{"formula": "rhombohedral Nb₂WMo₂(0001) surface", "sg": "R3̄m, #166", "case": "4.6 Å film", "xc": "DFT-PBEsol", "mean distance to the nearest neighbour [Å]": 2.487, "distance between the film's outermost nuclei [Å]": 3.162, "shortest distance between two atoms [Å]": 2.425}